1. fourth transition state in the aqueous cleavage of the Si-O bond of SiF3-OSi(OH)2F (a cluster model of SiO2) by HF with H3O⁺, 3 further explicit waters, etchant at 1 mol/L, its parts already together, associative path; at this point: Si-O breaks: B3LYP-D4/C-PCM interatomic distance r(Si-O) for the bond to the departing group 2.979 Å, imaginary frequency (absolute value) 52 cm⁻¹